Task: estimate the LDA result for single-layer SnS-type Sn2SeTe with upper Sn/Se and lower Sn/Te atoms (structure relaxed starting from a polar configuration) (remark: not checked against measurements).
Answer: lattice constant along the armchair direction 4.382 Å, lattice period along the zigzag axis 4.313 Å, geometric thickness (between the outermost planes of atomic centers) 2.90 Å, ferroelectric displacement of the metal atoms in the armchair direction 0.171 Å, in-plane polarization P_2D 171 pC/m and electrostatic potential step ΔV (upper minus lower vacuum) -0.004 V